Calculated properties

- α-cristobalite SiO2(101) at a hydroxyl coverage of 4.9 nm⁻² (one OH per silanol Si), reaction O-Si(SiCl3)Cl2* + iPrOH → O-Si(SiCl3)Cl(OiPr)* + HCl (co-reactant's ligand exchange; following O-H* + Si2Cl6 → O-Si(SiCl3)Cl2* + HCl; the grafted Si is bonded to one O of the surface; SiCl3 = trichlorosilyl), slab area 1.63 nm² per cell: transition-state theory on r2SCAN+rVV10 (remark: this method missed its lab check on barriers; a higher saddle may lie on the way) log10 of the gas-surface reaction rate per available site (s⁻¹) at a reactant partial pressure of 1 Torr and 100 °C 2.7, log10 of the gas-surface reaction rate per available site (s⁻¹) at a reactant partial pressure of 1 Torr and 200 °C 1.9, log10 of the gas-surface reaction rate per available site (s⁻¹) at a reactant partial pressure of 1 Torr and 300 °C 1.4, log10 of the gas-surface reaction rate per available site (s⁻¹) at a reactant partial pressure of 1 Torr and 400 °C 1.1, decadic logarithm of the unimolecular rate constant (s⁻¹) for reaction of the adsorbed complex at 100 °C 4.0, decadic logarithm of the unimolecular rate constant (s⁻¹) for reaction of the adsorbed complex at 200 °C 5.5